Calculated properties

Ta$_{2}$Cr$_{3}$ intermetallic in I4/mmm
functional: r²SCAN
crystallographic density D$_{x}$: 12.30 g cm⁻³
average nearest-neighbor distance: 2.581 angstrom
lattice parameter a: 3.024 angstrom
cell parameter along the c axis: 15.29 angstrom
average nearest-neighbor distance at the 14-coordinate Ta site: 2.815 angstrom

LaIn$_{2}$BiSe$_{4}$ (lanthanum indium bismuth selenide) in P2/m, +2.4% biaxial strain in the (010) plane, other dimensions held
functional: GGA-PBEsol
energy difference ΔE with respect to the unstrained lattice: 8.879 meV/atom
average of the two in-plane principal stresses (tension taken as positive): 1.969 GPa